r2SCAN meta-GGA gives Mg on Al's site at the prismatic stacking fault on (11-20) in AlN in P6_3mc, hexagonal (1/2[1-101] translation, in the -1 charge state) (remark: not checked against measurements) a segregation energy (on the site nearest the fault plane, negative if bound) of -0.252 eV.

RPBE on r²SCAN geometries gives Ge on Ir's site at the coherent twin boundary on (111) in Ir in Fm-3m (remark: not checked against measurements) a segregation energy (on the site nearest the fault plane, negative if bound) of -0.106 eV.

r2SCAN meta-GGA gives Ge on C's site at the coherent twin boundary on (111) in SiC in F-43m, cubic (rotational twin, charge state 0) (remark: not checked against measurements) a segregation energy (on the site nearest the fault plane, negative if bound) of -0.026 eV and a change in the fault energy per 1% of sites (estimated for a dilute random solution) of 0.5 mJ/m².

r²SCAN+rVV10 on rescaled rev-vdW-DF2 geometries predicts that Al in place of one Zr atom 1.1 Å below the Si-terminated ZrSi2(021) surface (axes c < a < b) (remark: the same calculation in rev-vdW-DF2 missed its lab check on pure metals; reference state: metastable, as a structure with a displaced host atom lies lower) has a segregation energy (from the like site 4.6 Å deep, negative if this site is favored) of -1.16 eV.

RPBE on r²SCAN geometries gives Os on Rh's site at the top of the slip by 1/6[11-2] on (111) in Rh in Fm-3m (remark: not checked against measurements) a segregation energy (on the site nearest the fault plane, negative if bound) of 0.094 eV and a segregation energy (on the lowest site near the fault, negative if bound) of -0.054 eV.

PBEsol on r²SCAN geometries predicts that Si on Au's site at the top of the slip by 1/6[11-2] on (111) in Au in Fm-3m, cubic (remark: not checked against measurements) has a segregation energy (on the site nearest the fault plane, negative if bound) of -0.089 eV.

r2SCAN meta-GGA predicts that Se on Cu's site at the extrinsic stacking fault on (111) in Cu in Fm-3m (remark: not checked against measurements) has a segregation energy (on the site nearest the fault plane, negative if bound) of -0.161 eV.

r2SCAN meta-GGA predicts that interstitial Na at the I2 stacking fault on (0001) in ZnO in P63mc (charge +1) (remark: not checked against measurements) has a segregation energy (on the lowest site in the fault, negative if bound, from the side of the polar fault on which the guest's energy is lower) of 0.739 eV and a segregation energy (on the lowest site near the fault, negative if bound, from the side of the polar fault on which the guest's energy is lower) of 0.004 eV.